Simulation summary

tetragonal SmOs4B4 (samarium osmium boride) (space group P4_2/n); r2SCAN; ρ(300 K) 223.7 μΩ-cm